Simulation summary

[MACE-MPA-0 (machine-learned potential)] Ba2O12PbSrTi4 (I4/mmm, no. 139) (remark: doubtful: the cell and its end members may not have kept one structure): mixing enthalpy with respect to P4/mmm SrBaTi2O6 and P4/mmm PbBaTi2O6 = -2.921 meV per atom